{"compound": "amorphous gallium zinc oxide with an atomic Ga:Zn ratio of 5:1", "system": "Ga atom (bonded to 4 O at 1.84 to 1.89 Å), melt-quench model no. 4, without defects", "method": "r²SCAN", "remark": "such values missed their lab check; a learned potential made the glass", "NQCC C_Q for Ga-71 [MHz]": 12.2, "quadrupolar asymmetry parameter η_Q": 0.63}
{"compound": "amorphous In-Ga-Zn oxide (In:Ga:Zn = 1:4:1)", "system": "Ga atom (bonded to 5 O at 1.81 to 2.07 Å), defect-free, quenched sample 7", "method": "r²SCAN", "remark": "such values missed their lab check; a learned potential made the glass", "NQCC C_Q for Ga-71 [MHz]": -23.8, "quadrupolar asymmetry parameter η_Q": 0.19}
{"compound": "amorphous oxide with a metal composition of In:Ga:Zn = 2:3:1", "system": "Ga atom (with a share of the trapped electrons; neighbours O at 1.89, 1.91 and 2.04 Å; nearest metal Zn at 2.62 Å; 1.51 Å from the defect) at an O vacancy (charge 0; the missing O was bonded to 2 Ga and 1 Zn; nearest metals Ga at 1.5 Å, Zn at 1.8 Å, In at 2.5 Å, Ga at 3.0 Å and Zn at 3.2 Å)", "method": "LAK on r2SCAN geometries", "remark": "such values missed their lab check; a learned potential made the glass; the sign means little, as η is near 1", "NQCC C_Q for Ga-71 [MHz]": -26.0, "quadrupolar asymmetry parameter η_Q": 0.89}
{"compound": "amorphous indium gallium oxide with an atomic In:Ga ratio of 1:5", "system": "Ga atom (bonded to 4 O; to 5 O without the defect; 2.59 Å from the defect) at an O vacancy with two H 4.2 and 7.2 Å away (charge +2; as one H on metal and a hydroxyl; the missing O was bonded to 3 Ga; the metals nearest to the vacant site are Ga at 1.9 Å, Ga at 2.2 Å, Ga at 2.3 Å, Ga at 3.0 Å and Ga at 3.0 Å)", "method": "HSE06 on r2SCAN geometries", "remark": "such values missed their lab check; a learned potential made the glass", "NQCC C_Q for Ga-71 [MHz]": 20.4}
{"compound": "amorphous In-Ga-Zn oxide (In:Ga:Zn = 1:3:2)", "system": "Ga atom (neighbours O at 1.81, 1.82 and 1.86 Å; H at 1.67 Å; nearest metal Zn at 2.85 Å; 1.67 Å from the defect) at an O vacancy holding one H (charge +1; as H on metal; the missing O was bonded to 2 Ga and 1 Zn; nearest metals Ga at 1.8 Å, Ga at 1.9 Å, Zn at 2.2 Å, Ga at 2.9 Å and Zn at 3.4 Å)", "method": "r²SCAN", "remark": "such values missed their lab check; a learned potential made the glass; the sign means little, as η is near 1", "NQCC C_Q for Ga-71 [MHz]": 12.5, "quadrupolar asymmetry parameter η_Q": 0.96}
{"compound": "amorphous gallium zinc oxide with an atomic Ga:Zn ratio of 1:1", "system": "Ga atom (bonded to 4 O; 3.17 Å from the defect) at an O vacancy holding one H (charge +1; as H on metal; the missing O was bonded to 1 Ga and 3 Zn; nearest metals Ga at 1.9 Å, Zn at 2.1 Å, Zn at 2.7 Å, Ga at 2.8 Å and Zn at 3.1 Å)", "method": "HSE06 on r2SCAN geometries", "remark": "such values missed their lab check; a learned potential made the glass; the sign means little, as η is near 1", "NQCC C_Q for Ga-71 [MHz]": -14.7}
{"compound": "amorphous gallium zinc oxide with an atomic Ga:Zn ratio of 2:1", "system": "Ga atom (bonded to 6 O; to 5 O without the defect; 2.70 Å from the defect) at an O vacancy holding two H (charge +2; as one H on metal and a hydroxyl; the missing O was bonded to 2 Ga and 1 Zn; nearest metals Ga at 1.7 Å, Zn at 2.0 Å, Ga at 2.5 Å, Zn at 2.9 Å and Ga at 3.1 Å)", "method": "r²SCAN", "remark": "such values missed their lab check; a learned potential made the glass; includes a lasting rearrangement of the glass", "NQCC C_Q for Ga-71 [MHz]": -12.3, "quadrupolar asymmetry parameter η_Q": 0.88}
{"compound": "Ga2O3 (amorphous)", "system": "Ga atom (bonded to 5 O at 1.85 to 2.01 Å), melt-quench model no. 6, without defects", "method": "HSE06 on r2SCAN geometries", "remark": "such values missed their lab check; a learned potential made the glass", "NQCC C_Q for Ga-71 [MHz]": -18.7}
{"compound": "amorphous indium gallium oxide with an atomic In:Ga ratio of 1:2", "system": "Ga atom (bonded to 5 O; 3.77 Å from the defect) at an O vacancy with one H 3.6 Å away (charge -1; as H on metal; the missing O was bonded to 1 In and 2 Ga; the metals nearest to the vacant site are In at 1.5 Å, Ga at 1.7 Å, In at 2.5 Å, Ga at 3.0 Å and Ga at 3.3 Å)", "method": "r²SCAN", "remark": "such values missed their lab check; a learned potential made the glass; metals trap two of the electrons, and in HSE06 such forms are almost never as stable as charge +1", "NQCC C_Q for Ga-71 [MHz]": -23.2, "quadrupolar asymmetry parameter η_Q": 0.53}
{"compound": "amorphous oxide with a metal composition of In:Ga:Zn = 1:3:6", "system": "Ga atom (with a share of the trapped electrons; neighbours O at 1.86, 1.87 and 1.94 Å; nearest metal Ga at 2.47 Å; 3.95 Å from the defect) at interstitial H (charge -1; as a hydroxyl; nearest metals Zn at 2.4 Å, In at 2.6 Å, Ga at 2.6 Å, Ga at 2.6 Å and Zn at 2.7 Å)", "method": "r²SCAN", "remark": "such values missed their lab check; a learned potential made the glass; metals trap two of the electrons, and in HSE06 such forms are almost never as stable as charge +1", "NQCC C_Q for Ga-71 [MHz]": -15.8, "quadrupolar asymmetry parameter η_Q": 0.54}